HSE03 run on Pb3S2Se (space group C2/m) finished: calculated min. direct gap = 0.795 eV
PET-OMat-S (machine-learned potential) run on ceria (CeO2) (space group Fm-3m) finished: lowest ω_opt(Γ) (< 0 if imaginary) = 261.8 cm-1
SevenNet-0 (machine-learned potential) run on ScB2N3 (space group Cm) finished: volume per atom = 8.6 Å³ per atom
GFN1-xTB (tight binding) run on MoW3S5Se3 (space group #6) (remark: doubtful: it relaxed to a cell whose proportions differ from the given one's by over 8%) finished: average electron effective mass = 0.97 m_0
r2SCAN+rVV10 run on SnGeO2 (space group P4mm) finished: calculated band gap Eg = 0.67 eV
r2SCAN+rVV10 run on PdPtCo2 (space group #99), under biaxial strain of -2.4% in the (110) plane finished: N(E) within ~0.4 eV of EF = 0.826 states/eV per atom, spin polarisation near the Fermi level = -66.60 %, maximum local spin moment = 2.212 μB
CHGNet 0.3.0 (machine-learned potential) run on CoLaO3 (space group #74), under biaxial strain of -1.5% in the (010) plane finished: ΔE vs. the undeformed cell = 2.578 meV atom⁻¹, average in-plane normal stress (+ tensile, − compressive) = -2.335 GPa
r2SCAN run on rock-salt ZrC finished: a = 4.713 Å, theoretical density = 6.550 g/cm^3, average nearest-neighbour interatomic distance = 2.357 Å; vs measured: a = 4.685 Å, density 6.6 g/cm³ (cubic face-centered)
GFN1-xTB (tight binding) run on W2Mo2S3Se5 (space group P3m1), -1.6% biaxial strain in the (0001) plane finished: volume per atom = 17.9 Å³ per atom
AM05 run on Na (space group Fm-3m) (remark: doubtful: it includes the strain energy of another functional's geometry) finished: energy relative to bcc = 2.43 meV atom⁻¹
r2SCAN run on PbGeO4 (space group #65) (remark: doubtful: it includes the strain energy of another functional's geometry) finished: ΔHf = -1.32 eV atom⁻¹
PBEsol run on ordered Mg0.5Zn0.5Se (space group #156) (remark: without LO-TO splitting) finished: highest-frequency Γ mode without LO–TO splitting = 292 cm-1